Computed values

| compound | symmetry | case | theory | remark | result |
|---|---|---|---|---|---|
| Th2N2S | P-3m1 | - | r²SCAN with spin–orbit coupling | - | thermoelectric power of the undoped crystal parallel to the a axis at 900 K 65 uV/K; intrinsic c-axis thermopower at 900 K -998 uV/K |
| CsV3O8 | P21/m | at 300 K | r2SCAN | - | median free path ℓ of the phonons that carry heat 7.4 nm; median velocity of the phonons responsible for heat conduction 1.8 km/s; median relaxation time of heat-carrying phonons 5.9 ps |
| BaFe4O7 | P63/m | at 300 K | r²SCAN+U | - | third-order anharmonic force in classically sampled thermal configurations as a percent of the harmonic force 18; four-phonon scattering as a percentage of all scattering of heat-carrying phonons 8; percentage contribution of tunneling to thermal conductivity 10 |
| LaCuSnSe3 | P21/m | - | r²SCAN with spin–orbit coupling | The undoped crystal's own electrons and holes change the coefficient by 10 μV/K or more up to 10¹⁸ per cm³ at 900 K, and the second set's often at heavier doping and lower temperature too. Those values hang on the gap, and on giving electrons and holes the same relaxation time. r2SCAN usually makes a gap too narrow | ratio of electrical conductivity to relaxation time along the highest-conductivity axis at 600 K without doping 7.7e-05 ×10¹⁸ per Ω m s; ratio of electrical conductivity to relaxation time along the highest-conductivity axis at 900 K without doping 0.0070 ×10¹⁸ per Ω m s; relaxation-time-normalized conductivity at 600 K (undoped, second-highest principal value) 5.4e-05 ×10¹⁸ per Ω m s; relaxation-time-normalized conductivity at 900 K (undoped, second-highest principal value) 0.0040 ×10¹⁸ per Ω m s; undoped electrical conductivity over relaxation time along the third principal axis at 600 K 3.4e-05 ×10¹⁸ per Ω m s; undoped electrical conductivity over relaxation time along the third principal axis at 900 K 0.0027 ×10¹⁸ per Ω m s |
| ZnBeO2 | I-42d | - | r2SCAN | - | electron Fröhlich coupling constant 1.28; electron polaron binding energy 114 meV; electron-polaron mass m_pol 0.49 mₑ; Fröhlich coupling constant α for holes 2.93; stabilisation energy of the hole polaron 268 meV; mean polar LO phonon energy 87 meV |
| Nb2(PO4)3 | C2/c | - | r2SCAN | - | centroid of the Nb-projected phonon DOS 254 cm⁻¹; centroid of the P-projected phonon DOS 635 cm⁻¹; centroid of the O-projected phonon DOS 485 cm⁻¹ |
| Ba3OTe2 | Pnma | - | r²SCAN+rVV10 | - | root-mean-square displacement of Ba along one axis at 298 K 0.112 Å; root-mean-square displacement of O along one axis at 298 K 0.117 Å; root-mean-square displacement of Te along one axis at 298 K 0.116 Å |
| ThRh2 | P63/mmc | - | r2SCAN | - | pressure coefficient of the highest-frequency mode 2.5 cm-1/GPa; mode Grüneisen parameter of the highest-frequency phonon 2.60; γ_min for phonon modes with ω ≥ 50 cm-1 0.7; bulk modulus B 155 GPa |
| Al4B6O15 | R3 | - | r2SCAN | - | Frohlich mass (hole) 5.4 mₑ; Frohlich mass (electron) 0.62 mₑ |
| aluminum orthovanadate | P-1 | n-type conduction | r²SCAN with spin–orbit coupling | The electrons are so heavy that they may hop rather than move in bands, which the calculation assumes | thermoelectric power (TEP) at 900 K with doping of 1e+18 per cubic centimetre -885 uV/K; thermoelectric power (TEP) at 900 K with doping of 1e+19 per cubic centimetre -686 uV/K; thermoelectric power (TEP) at 900 K with doping of 1e+20 per cubic centimetre -488 uV/K; thermoelectric power (TEP) at 900 K with doping of 1e+21 per cubic centimetre -289 uV/K |
| Ba4TiRu3O12 | R-3m | - | r2SCAN | has imaginary modes | frequency of the most unstable phonon mode -82 cm⁻¹; highest lattice vibrational frequency 749 cm⁻¹ |
| CaBr2·6H2O | P321 | - | r²SCAN+rVV10 | - | average second-order on-site IFC of Ca atoms 117 N/m; average second-order on-site IFC of O atoms 564 N/m; average second-order on-site IFC of H atoms 268 N/m; average second-order on-site IFC of Br atoms 43 N/m |